Computed values

Q: What does GFN1-xTB (tight binding) give for In2GaAlP4 [Pm] (-1% uniaxial strain along [010])?
A: The lowest ω_opt(Γ) (< 0 if imaginary) is 44.03 cm⁻¹.

Q: What does DFT-PBEsol give for WTa₂Ru₅ [No. 42]?
A: The ρ(300 K) is 53.2 uOhm cm.

Task: estimate the DFT-r2SCAN result for Lu₄C₂SSe [No. 187] (on the lattice of Sc4C2SSe) (remark: doubtful).
Answer: ρ(300 K) 44.7 uOhm cm

Task: estimate the r²SCAN+SOC result for HfV2Rh9 [P-3m1].
Answer: calculated energy gap 0.00 eV

Task: estimate the DFT-PBEsol result for HfRhPdCu [No. 47].
Answer: K0 202 GPa

Q: What does DFT-PBEsol give for ZnInSn [No. 129]?
A: The lowest ω_opt(Γ) (< 0 if imaginary) is 30.71 cm⁻¹.

Q: What does DFT-PBEsol give for In₃GaAl₂Sb₆ [No. 25]?
A: The lowest ω_opt(Γ) (< 0 if imaginary) is 35.04 cm⁻¹.

Task: estimate the DFT-HSE06 result for TiV2Ga3 [Cmmm].
Answer: θD from the mean sound velocity 486.5 K

Task: estimate the PET-OMAD-S (machine-learned potential) result for Zn₃WN₄ [No. 121].
Answer: stiffness matrix element C44 78.31 GPa, Poisson's ratio (Voigt–Reuss–Hill average) 0.326, polycrystalline longitudinal sound velocity 5.630 km/s, polycrystalline shear wave velocity 2.863 km/s and θD from the mean sound velocity 416.8 K

Task: estimate the HSE06+D3(BJ) result for Zr₃SeTe₅ [No. 156] (+0.8% biaxial strain in the (0001) plane).
Answer: average DOS within approximately ±0.2 eV of the Fermi level 0.181 states/eV per atom, strain energy 1.099 meV/atom and ⟨σ∥⟩ (tension positive) 0.851 GPa

Task: estimate the DFT-HSE06 result for GaAlPBi [Pmm2].
Answer: electron effective mass m* 0.05 m₀

Q: What does DFT-HSE06 give for InAlPSb [Pmm2] (remark: without LO-TO splitting)?
A: The highest Γ-point phonon frequency is 386 cm⁻¹.

Task: estimate the r²SCAN0 result for BaCu₂GeS₃Se [No. 1] (+1% biaxial strain in the (100) plane).
Answer: calculated minimum direct band gap 2.869 eV

Task: estimate the DFT-HSE06 result for MnAlSi [I4/mmm] (on the lattice of MnGaSi).
Answer: calculated energy gap 0.00 eV

Task: estimate the r²SCAN+rVV10 result for HfSeH₂ [No. 166] (-3% biaxial strain in the (0001) plane).
Answer: calculated minimum direct band gap 1.184 eV

Task: estimate the rev-vdW-DF2 result for Fe₂As₂O₇ [No. 12].
Answer: average DOS within approximately ±0.4 eV of the Fermi level 0.499 states/eV per atom, spin polarisation of the electronic states near the Fermi level -97.26 % and largest local magnetic moment (spin contribution) 3.617 μB

Task: estimate the DFT-HSE06 result for Ba₄CuZn [No. 123].
Answer: stiffness matrix element C33 28.63 GPa, stiffness matrix element C44 7.53 GPa, Poisson's ratio (Voigt–Reuss–Hill average) 0.222, polycrystalline longitudinal sound velocity 2.514 km/s, polycrystalline shear wave velocity 1.502 km/s and θD from the mean sound velocity 140.9 K

Task: estimate the B3PW91 result for Cs₂PdH₄ [No. 136] (+3.6% uniaxial strain along [001]).
Answer: calculated energy gap 4.56 eV

Task: estimate the DFT-HSE06 result for FeRh₃Al₂ [No. 123].
Answer: V/N 13.2 Å³ per atom

Q: What does AM05 give for LuScSe₂ [No. 166]?
A: The average DOS within approximately ±0.2 eV of the Fermi level is 0.537 states/eV per atom and the average electron speed at the Fermi level is 6.413 10⁵ m/s.

Q: What does DFT-HSE06 give for ScZr₂MgN [No. 123] (+0.8% biaxial strain in the (001) plane)?
A: The average DOS within approximately ±0.2 eV of the Fermi level is 0.363 states/eV per atom, the strain energy is 2.171 meV/atom and the ⟨σ∥⟩ (tension positive) is 2.281 GPa.

Task: estimate the DFT-r2SCAN result for MoSe₂ [No. 205].
Answer: average DOS within approximately ±0.4 eV of the Fermi level 0.128 states/eV per atom, spin polarisation of the electronic states near the Fermi level -60.12 %, highest Γ-point phonon frequency of the simulation cell 212.1 cm⁻¹ and largest local magnetic moment (spin contribution) 2.055 μB

Q: What does LC-ωPBE give for HfSnS4 [P-3m1] (1 + 1 superlattice)?
A: The calculated energy gap is 6.72 eV.

Task: estimate the DFT-HSE06 result for GaAl₄PSb₄ [No. 160] (+1% biaxial strain in the (0001) plane).
Answer: calculated energy gap 0.75 eV